hybrid DFT (HSE06) gives ZrNiCuAl [P-3m1, trigonal] an average DOS within approximately ±0.2 eV of the Fermi level of 0.413 states/eV per atom.
DFT (PBEsol) predicts that cesium aluminum hydride [F-43m, cubic] has a B_0 of 9 GPa.
hybrid DFT (HSE06) predicts that Zr2AgAl [I4/mmm, tetragonal] (remark: doubtful: it includes the strain energy of another functional's geometry) has a formation energy from the elements of -0.23 eV/atom.
DFT (r2SCAN) gives NiPdGaAl [F-43m, cubic] an atomic volume of 13.1 A^3/atom.